[DFT-PBE] orthorhombic AgCdVO4 [Pnma], uniaxial strain ∥ [001]: -3.6%, transverse dimensions constant: hole eff. mass (directional harmonic avg.) = 1.831 m0, strain energy = 8.065 meV per atom, uniaxial stress (tension positive) = -4.896 GPa
[MS2] orthorhombic ScPb2NbO6 [Amm2], (001) in-plane biaxial strain of -1.5%, no out-of-plane cell relaxation: hole eff. mass (directional harmonic avg.) = 0.537 m0, strain energy = 6.712 meV per atom, average in-plane stress (tensile positive) = -4.908 GPa
[DFT (LDA)] orthorhombic tungsten trioxide [Cmcm] (remark: doubtful): hole eff. mass (directional harmonic avg.) = 1.531 m0
[DFT (LDA)] monoclinic YGa2AlP4 [Pm]: hole eff. mass (directional harmonic avg.) = 0.806 m0
[DFT (LDA)] trigonal GaAl2As3 [P3m1], -0.8% [1-100] uniaxial strain: hole eff. mass (directional harmonic avg.) = 0.177 m0, strain energy = 0.506 meV per atom, uniaxial stress (tension positive) = -0.897 GPa
[DFT-PBEsol] KSrHfBiO6 [F-43m], +2.25% biaxial strain in the (001) plane (remark: doubtful): hole eff. mass (directional harmonic avg.) = 1.367 m0
[DFT-PBEsol] tetragonal lithium metathioborate [I-42d]: hole eff. mass (directional harmonic avg.) = 0.488 m0
[PW91] monoclinic Ga4Al4P3As5 [Pm]: hole eff. mass (directional harmonic avg.) = 0.239 m0
[DFT-PBEsol] MgSn3Zn2O6 [P3m1] (remark: doubtful): hole eff. mass (directional harmonic avg.) = 4.082 m0
[PBE+D3(BJ)] monoclinic WMo3S5Se3 [Cm], ε_biax = +2.4% in the (100) plane: hole eff. mass (directional harmonic avg.) = 0.674 m0, strain energy = 16.24 meV per atom, average in-plane stress (tensile positive) = 5.734 GPa
[DFT-PBE] rhombohedral ScZnInO4 [R3m]: hole eff. mass (directional harmonic avg.) = 0.785 m0
[DFT-PBE] monoclinic Ga3Al5N8 [Cm], (001) in-plane biaxial strain of -1.5%, no out-of-plane cell relaxation: hole eff. mass (directional harmonic avg.) = 0.658 m0